Simulation summary

formula & system & theory & shortest O_ads–Pt_surf bond distance [Å] & largest Δr(C–O) upon adsorption [Å] & largest Δr(O–H) upon adsorption [Å] & largest change in C–C bond distance upon adsorption [Å] \\
\hline
adsorbed acetic acid on the bare (111) surface of platinum & coverage 0.94 per nm², intact & r²SCAN+rVV10 & 2.16 & -0.051 & 0.033 & -0.006 \\